| Compound | Space group | Theory | Result |
|---|---|---|---|
| Ti5Ir4Ga | P4/mmm | r²SCAN | ħω_p 4.86 eV; vF,rms 3.70 ×10⁵ m/s; λ × ρ0 8.39 ×10⁻¹⁶ Ω m²; plasma frequency along the direction where it is lowest 3.01 eV; Drude plasma energy (maximum over directions) 5.55 eV; product of resistivity and electron mean free path along the most favourable axis 6.52 ×10⁻¹⁶ Ω m² |
| tetragonal GaPdSb | P4_2/mmc | r²SCAN | ħω_p 6.04 eV; vF,rms 8.88 ×10⁵ m/s; λ × ρ0 12.6 ×10⁻¹⁶ Ω m²; plasma frequency along the direction where it is lowest 5.44 eV; Drude plasma energy (maximum over directions) 6.31 eV; product of resistivity and electron mean free path along the most favourable axis 11.7 ×10⁻¹⁶ Ω m² |
| tetragonal Ag3PtSn4Sr2 | P-4m2 | r²SCAN | ħω_p 4.98 eV; vF,rms 7.38 ×10⁵ m/s; λ × ρ0 15.4 ×10⁻¹⁶ Ω m²; plasma frequency along the direction where it is lowest 2.97 eV; Drude plasma energy (maximum over directions) 5.73 eV; product of resistivity and electron mean free path along the most favourable axis 11.9 ×10⁻¹⁶ Ω m² |
| orthorhombic Au2C2La5 | Pbam | r²SCAN | ħω_p 1.95 eV; vF,rms 2.28 ×10⁵ m/s; λ × ρ0 33.1 ×10⁻¹⁶ Ω m²; plasma frequency along the direction where it is lowest 1.74 eV; Drude plasma energy (maximum over directions) 2.10 eV; product of resistivity and electron mean free path along the most favourable axis 28.7 ×10⁻¹⁶ Ω m² |
| Pd5IrTe12 | C2/m | r2SCAN+rVV10 | ħω_p 2.81 eV; vF,rms 4.35 ×10⁵ m/s; λ × ρ0 31.4 ×10⁻¹⁶ Ω m²; plasma frequency along the direction where it is lowest 2.48 eV; Drude plasma energy (maximum over directions) 3.09 eV; product of resistivity and electron mean free path along the most favourable axis 28.0 ×10⁻¹⁶ Ω m² |
| Ti6Co2Ni | Fmmm | r²SCAN | ħω_p 3.76 eV; vF,rms 3.37 ×10⁵ m/s; λ × ρ0 12.5 ×10⁻¹⁶ Ω m²; plasma frequency along the direction where it is lowest 3.39 eV; Drude plasma energy (maximum over directions) 3.99 eV; product of resistivity and electron mean free path along the most favourable axis 11.3 ×10⁻¹⁶ Ω m² |
| monoclinic CoLa8Pt2 | C2/m | r²SCAN | ħω_p 2.10 eV; vF,rms 2.55 ×10⁵ m/s; λ × ρ0 30.5 ×10⁻¹⁶ Ω m²; plasma frequency along the direction where it is lowest 1.86 eV; Drude plasma energy (maximum over directions) 2.34 eV; product of resistivity and electron mean free path along the most favourable axis 25.3 ×10⁻¹⁶ Ω m² |
| ThP | Fm-3m | r²SCAN | ħω_p 5.68 eV; vF,rms 6.97 ×10⁵ m/s; λ × ρ0 11.4 ×10⁻¹⁶ Ω m² |
| Mg5PdPt4 | P4/mmm | r²SCAN | ħω_p 7.06 eV; vF,rms 12.3 ×10⁵ m/s; λ × ρ0 12.5 ×10⁻¹⁶ Ω m²; plasma frequency along the direction where it is lowest 6.60 eV; Drude plasma energy (maximum over directions) 7.90 eV; product of resistivity and electron mean free path along the most favourable axis 10.3 ×10⁻¹⁶ Ω m² |
| tetragonal Pu5Si3 | I4/mcm | r²SCAN | ħω_p 1.56 eV; vF,rms 1.43 ×10⁵ m/s; λ × ρ0 51.2 ×10⁻¹⁶ Ω m²; plasma frequency along the direction where it is lowest 0.76 eV; Drude plasma energy (maximum over directions) 2.47 eV; product of resistivity and electron mean free path along the most favourable axis 35.7 ×10⁻¹⁶ Ω m² |
| cubic CuMnTi2 | Fm-3m | r²SCAN | ħω_p 4.26 eV; vF,rms 3.27 ×10⁵ m/s; λ × ρ0 9.10 ×10⁻¹⁶ Ω m² |
| RbRa4O5 | C2/m | r²SCAN | ħω_p 1.51 eV; vF,rms 2.38 ×10⁵ m/s; λ × ρ0 60.3 ×10⁻¹⁶ Ω m²; plasma frequency along the direction where it is lowest 0.45 eV; Drude plasma energy (maximum over directions) 2.50 eV; product of resistivity and electron mean free path along the most favourable axis 23.4 ×10⁻¹⁶ Ω m² |
| monoclinic Ag7S2Te2 | C2/m | r²SCAN | ħω_p 2.17 eV; vF,rms 3.16 ×10⁵ m/s; λ × ρ0 36.2 ×10⁻¹⁶ Ω m²; plasma frequency along the direction where it is lowest 1.50 eV; Drude plasma energy (maximum over directions) 2.97 eV; product of resistivity and electron mean free path along the most favourable axis 22.2 ×10⁻¹⁶ Ω m² |
| orthorhombic IrMg2O8Pt | Cmmm | r²SCAN | ħω_p 1.11 eV; vF,rms 1.16 ×10⁵ m/s; λ × ρ0 50.5 ×10⁻¹⁶ Ω m²; plasma frequency along the direction where it is lowest 0.85 eV; Drude plasma energy (maximum over directions) 1.45 eV; product of resistivity and electron mean free path along the most favourable axis 30.9 ×10⁻¹⁶ Ω m² |
| TaPd9Sn2 | P4/mmm | r²SCAN | ħω_p 2.24 eV; vF,rms 3.37 ×10⁵ m/s; λ × ρ0 35.5 ×10⁻¹⁶ Ω m²; plasma frequency along the direction where it is lowest 1.43 eV; Drude plasma energy (maximum over directions) 2.56 eV; product of resistivity and electron mean free path along the most favourable axis 28.3 ×10⁻¹⁶ Ω m² |
| tetragonal GaIr4Sn3Y2 | P-4m2 | r²SCAN | ħω_p 3.72 eV; vF,rms 4.11 ×10⁵ m/s; λ × ρ0 16.3 ×10⁻¹⁶ Ω m²; plasma frequency along the direction where it is lowest 2.84 eV; Drude plasma energy (maximum over directions) 4.09 eV; product of resistivity and electron mean free path along the most favourable axis 14.2 ×10⁻¹⁶ Ω m² |
| Ni8IrS8 | Fm-3m | r²SCAN | ħω_p 2.45 eV; vF,rms 2.20 ×10⁵ m/s; λ × ρ0 20.2 ×10⁻¹⁶ Ω m²; degree of spin polarization of the current 14 % |
| tetragonal Ga2Nb2Y | I4/mmm | r²SCAN | ħω_p 4.90 eV; vF,rms 4.12 ×10⁵ m/s; λ × ρ0 9.69 ×10⁻¹⁶ Ω m²; plasma frequency along the direction where it is lowest 4.29 eV; Drude plasma energy (maximum over directions) 5.17 eV; product of resistivity and electron mean free path along the most favourable axis 8.69 ×10⁻¹⁶ Ω m² |
| A-site-ordered perovskite Cu3DyMn4O12 | - | r2SCAN+U | ħω_p 2.04 eV; vF,rms 3.35 ×10⁵ m/s; λ × ρ0 41.9 ×10⁻¹⁶ Ω m²; degree of spin polarization of the current 100 % |
| orthorhombic Co2MoNb3 | Fmm2 | r²SCAN | ħω_p 3.25 eV; vF,rms 2.79 ×10⁵ m/s; λ × ρ0 13.9 ×10⁻¹⁶ Ω m²; plasma frequency along the direction where it is lowest 3.08 eV; Drude plasma energy (maximum over directions) 3.46 eV; product of resistivity and electron mean free path along the most favourable axis 12.6 ×10⁻¹⁶ Ω m² |
| Hf3Fe2Ga4 | C2/m | r²SCAN | ħω_p 2.15 eV; vF,rms 2.69 ×10⁵ m/s; λ × ρ0 31.2 ×10⁻¹⁶ Ω m²; plasma frequency along the direction where it is lowest 1.95 eV; Drude plasma energy (maximum over directions) 2.39 eV; product of resistivity and electron mean free path along the most favourable axis 26.3 ×10⁻¹⁶ Ω m² |
| tetragonal CoLaRhSn2 | P4/nmm | r²SCAN | ħω_p 2.50 eV; vF,rms 3.19 ×10⁵ m/s; λ × ρ0 26.3 ×10⁻¹⁶ Ω m²; plasma frequency along the direction where it is lowest 1.50 eV; Drude plasma energy (maximum over directions) 2.88 eV; product of resistivity and electron mean free path along the most favourable axis 20.0 ×10⁻¹⁶ Ω m² |
| orthorhombic Ga2Zn5 | Ibam | r²SCAN | ħω_p 7.63 eV; vF,rms 11.6 ×10⁵ m/s; λ × ρ0 10.4 ×10⁻¹⁶ Ω m²; plasma frequency along the direction where it is lowest 7.06 eV; Drude plasma energy (maximum over directions) 8.33 eV; product of resistivity and electron mean free path along the most favourable axis 8.78 ×10⁻¹⁶ Ω m² |
| tetragonal AlGa8Mg2 | P4/mmm | r²SCAN | ħω_p 8.07 eV; vF,rms 11.6 ×10⁵ m/s; λ × ρ0 9.26 ×10⁻¹⁶ Ω m²; plasma frequency along the direction where it is lowest 7.37 eV; Drude plasma energy (maximum over directions) 8.40 eV; product of resistivity and electron mean free path along the most favourable axis 8.70 ×10⁻¹⁶ Ω m² |
| Cr3Ir5 | Amm2 | r²SCAN | ħω_p 4.55 eV; vF,rms 4.22 ×10⁵ m/s; λ × ρ0 10.9 ×10⁻¹⁶ Ω m²; plasma frequency along the direction where it is lowest 4.12 eV; Drude plasma energy (maximum over directions) 4.74 eV; product of resistivity and electron mean free path along the most favourable axis 10.4 ×10⁻¹⁶ Ω m² |
| orthorhombic CuGeNiS4 | Imma | r²SCAN | ħω_p 1.79 eV; vF,rms 2.73 ×10⁵ m/s; λ × ρ0 45.8 ×10⁻¹⁶ Ω m²; plasma frequency along the direction where it is lowest 1.55 eV; Drude plasma energy (maximum over directions) 1.92 eV; product of resistivity and electron mean free path along the most favourable axis 37.7 ×10⁻¹⁶ Ω m² |
| orthorhombic AgCsLuTe3 | Cmcm | r2SCAN+rVV10 | ħω_p 2.16 eV; vF,rms 4.22 ×10⁵ m/s; λ × ρ0 50.0 ×10⁻¹⁶ Ω m²; plasma frequency along the direction where it is lowest 0.26 eV; Drude plasma energy (maximum over directions) 2.83 eV; product of resistivity and electron mean free path along the most favourable axis 27.5 ×10⁻¹⁶ Ω m² |
| tetragonal AuCa2Zn7 | P-4m2 | r²SCAN | ħω_p 6.24 eV; vF,rms 7.95 ×10⁵ m/s; λ × ρ0 10.6 ×10⁻¹⁶ Ω m²; plasma frequency along the direction where it is lowest 5.01 eV; Drude plasma energy (maximum over directions) 6.77 eV; product of resistivity and electron mean free path along the most favourable axis 8.88 ×10⁻¹⁶ Ω m² |
| rhombohedral Te3V2 | R-3c | r²SCAN | ħω_p 1.37 eV; vF,rms 1.53 ×10⁵ m/s; λ × ρ0 49.2 ×10⁻¹⁶ Ω m²; plasma frequency along the direction where it is lowest 1.34 eV; Drude plasma energy (maximum over directions) 1.42 eV; product of resistivity and electron mean free path along the most favourable axis 48.4 ×10⁻¹⁶ Ω m² |
| tetragonal Hf2In3 | P4/m | r²SCAN | ħω_p 3.68 eV; vF,rms 4.95 ×10⁵ m/s; λ × ρ0 19.3 ×10⁻¹⁶ Ω m²; plasma frequency along the direction where it is lowest 2.98 eV; Drude plasma energy (maximum over directions) 3.99 eV; product of resistivity and electron mean free path along the most favourable axis 17.7 ×10⁻¹⁶ Ω m² |
| monoclinic CoCu2Te3 | C2/m | r²SCAN | ħω_p 2.56 eV; vF,rms 3.78 ×10⁵ m/s; λ × ρ0 29.7 ×10⁻¹⁶ Ω m²; plasma frequency along the direction where it is lowest 1.53 eV; Drude plasma energy (maximum over directions) 3.75 eV; product of resistivity and electron mean free path along the most favourable axis 14.6 ×10⁻¹⁶ Ω m² |
| Sr2Ga7Si | P-4m2 | r²SCAN | ħω_p 5.18 eV; vF,rms 9.67 ×10⁵ m/s; λ × ρ0 19.5 ×10⁻¹⁶ Ω m²; plasma frequency along the direction where it is lowest 1.78 eV; Drude plasma energy (maximum over directions) 6.21 eV; product of resistivity and electron mean free path along the most favourable axis 13.9 ×10⁻¹⁶ Ω m² |